formula  space group  case  theory  density of states within about 0.2 eV of the Fermi level [states/eV per atom]
V7Cr(100) surface  I4/mmm  6.2 Å thick  vdW-DF-C09  1.540